First-principles data

## a-InGaZnO$_4$ cooled at a rate of 270 × 10¹² K/s, Zn atom (bonded to 4 O at 1.95 to 2.04 Å), defect-free, quenched sample 1
LAK on r²SCAN geometries results
remark: such values missed their lab check; a learned potential made the glass
⁶⁷Zn quadrupolar coupling constant C_Q: 12.9 MHz